Calculated properties

TiSn2S4Se2 (P-3m1), +1.6% equibiaxial strain in (0001)
functional: PBE+D3(BJ)
ε_zz (z normal to the (0001) plane): -1.220 %

KZn2BO3Cl2 (R32), -1.6% equibiaxial strain in (0001)
functional: PBEsol
ε_zz (z normal to the (0001) plane): 2.310 %

MoSeTe (P-6m2), +0.75% equibiaxial strain in (0001)
functional: rev-vdW-DF2
ε_zz (z normal to the (0001) plane): -0.331 %

rhombohedral antimony(III) iodide, +1% equibiaxial strain in (0001)
functional: PBE+D3(BJ)
ε_zz (z normal to the (0001) plane): -0.622 %

4H-carborundum, -0.75% equibiaxial strain in (0001)
functional: PBE
ε_zz (z normal to the (0001) plane): 0.143 %

MnCoSn2O6 (manganese cobalt tin oxide) (R3), +1.5% equibiaxial strain in (0001)
functional: PBE
remark: not the ground state
ε_zz (z normal to the (0001) plane): -1.534 %

Ge4S7Se (P3m1), +3% biaxial strain in the (0001) plane
functional: PBE+D3(BJ)
ε_zz (z normal to the (0001) plane): -3.042 %

AlIn3O6 (aluminum indium oxide) (R3), -0.8% equibiaxial strain in (0001)
functional: PBE
ε_zz (z normal to the (0001) plane): 0.699 %

yttrium monoaluminate (R-3c), +0.75% equibiaxial strain in (0001)
functional: PBEsol
ε_zz (z normal to the (0001) plane): -0.379 %

Si5P6O25 (R-3), +2.4% equibiaxial strain in (0001)
functional: PBE
ε_zz (z normal to the (0001) plane): -1.548 %

CsNaF2 (R-3m), +0.5% biaxial strain in the (0001) plane
functional: PBE
ε_zz (z normal to the (0001) plane): -0.336 %

ScGa2AlO6 (scandium gallium aluminum oxide) (R3), -3% equibiaxial strain in (0001)
functional: PBEsol
ε_zz (z normal to the (0001) plane): 2.416 %

Li2TaNbO6 (lithium tantalum niobium oxide) (R-3), -2.4% equibiaxial strain in (0001)
functional: PBEsol
ε_zz (z normal to the (0001) plane): 1.785 %

PbSb2O6-type strontium metaantimonate (P-31m), -1.2% equibiaxial strain in (0001)
functional: PBE
ε_zz (z normal to the (0001) plane): 1.126 %

YCo5 (P6/mmm), +2.25% biaxial strain in the (0001) plane
functional: PBEsol
ε_zz (z normal to the (0001) plane): -1.865 %

CoCu intermetallic (P3m1), -0.5% equibiaxial strain in (0001)
functional: PBE
ε_zz (z normal to the (0001) plane): 0.302 %

GaAlO3 (gallium aluminum oxide) (R-3), +0.8% equibiaxial strain in (0001)
functional: PBE
ε_zz (z normal to the (0001) plane): -0.460 %

WMo3N4 (tungsten molybdenum nitride) (P6_3mc), -2% equibiaxial strain in (0001)
functional: r²SCAN
ε_zz (z normal to the (0001) plane): 1.247 %

PtTe (R-3m), -2% biaxial strain in the (0001) plane
functional: PBE+D3(BJ)
ε_zz (z normal to the (0001) plane): 2.696 %

Ni2CuSn intermetallic (R3m), +2% equibiaxial strain in (0001)
functional: PBEsol
ε_zz (z normal to the (0001) plane): -1.391 %

LaBiFe2O6 (lanthanum bismuth iron oxide) (R3), +1.6% equibiaxial strain in (0001)
functional: r²SCAN
ε_zz (z normal to the (0001) plane): -1.264 %

VHfTaC3 (P3m1), +0.5% biaxial strain in the (0001) plane
functional: PBE
ε_zz (z normal to the (0001) plane): -0.312 %

SnGe6Pb (P3m1), +1.5% equibiaxial strain in (0001)
functional: LDA
ε_zz (z normal to the (0001) plane): -0.809 %

Sn4Si4C5Ge3 (P3m1), -1.2% equibiaxial strain in (0001)
functional: rev-vdW-DF2
ε_zz (z normal to the (0001) plane): 0.425 %

alpha-trisilicon tetranitride (P31c), -3% equibiaxial strain in (0001)
functional: PBEsol
ε_zz (z normal to the (0001) plane): 1.961 %

trigonal Te (P3221), -1.6% biaxial strain in the (0001) plane
functional: r2SCAN+D3(BJ)
ε_zz (z normal to the (0001) plane): 1.022 %

GeBi2Sb2I2 (R-3m), -0.8% equibiaxial strain in (0001)
functional: rev-vdW-DF2
ε_zz (z normal to the (0001) plane): 0.671 %

Sc2Ge2Se2S3 (P3m1), -0.5% equibiaxial strain in (0001)
functional: rVV10
ε_zz (z normal to the (0001) plane): 0.363 %

HfVS4 (hafnium vanadium sulfide) (P-3m1), -2% equibiaxial strain in (0001)
functional: PBE+D3(BJ)
ε_zz (z normal to the (0001) plane): 0.920 %

Sb2FeGaO6 (R3), -4.5% equibiaxial strain in (0001)
functional: PBE
ε_zz (z normal to the (0001) plane): 1.030 %

chromic fluoride (R-3c), +3.6% equibiaxial strain in (0001)
functional: PBEsol
ε_zz (z normal to the (0001) plane): -2.212 %

Pb4Sn3S5Se2 (R3m), -1% equibiaxial strain in (0001)
functional: PBE
ε_zz (z normal to the (0001) plane): 0.993 %